First-principles data

Within r2SCAN+rVV10, the (001) surface of HfPd2Hg2 (P4/nmm) is found to have a work function of 4.24 eV.
Within RPBE, the (31-1) surface of Pd5S2 (C2/c) is found to have a work function of 4.82 eV.
a tetragonal intermetallic Sc4Ir5Ga(111) slab (P4/mmm, #123) was studied in r²SCAN, where its work function equals 4.13 eV.
Within r²SCAN, the (031) surface of MgCuZn (Imma) is found to have a work function of 3.82 eV.
a cubic intermetallic Ni2HfGa(331) slab (Fm-3m, #225) (spin-restricted) was studied in r²SCAN, where its work function equals 4.39 eV.
The (0001) surface of Zr4C2ON (R-3m) was studied in r²SCAN, where its work function equals 4.15 eV.
a tetragonal intermetallic MnFeAl2(110) slab (I4/mmm, #139) was studied in r²SCAN, where its work function equals 4.14 eV.
Within r²SCAN, a tetragonal intermetallic Zr2Ir(211) slab (I4/mcm, #140) is found to have a work function of 3.94 eV.
Within GGA-PBEsol, a trigonal Bi2C4Ta3Zr2(0001) slab (P-3m1, #164) is found to have a work function of 4.04 eV.
an orthorhombic intermetallic MnPd2(010) slab (Pnma, #62) was studied in r²SCAN, where its work function equals 4.48 eV.
a rhombohedral C2NaS2TaZr2(01-18) slab (R-3m, #166) was studied in r²SCAN, where its work function equals 3.59 eV.
Within r²SCAN, the (201) surface of YNi4Si (Cmmm) (no spin) is found to have a work function of 4.21 eV.
Within r²SCAN, the (113) face of orthorhombic Ti2GaGe3 (titanium gallium germanide) (Pmma, #51) is found to have a work function of 4.39 eV.
Within r²SCAN, the (201) surface of Sc5MgCu4 (P4/m) is found to have a work function of 3.58 eV.
Within r²SCAN, the (001) surface of Nb10ZnAl4 (P42/mnm) is found to have a work function of 4.00 eV.
a tetragonal intermetallic Zr2ZnGa5(112) slab (I-4m2, #119) was studied in r²SCAN, where its work function equals 4.15 eV.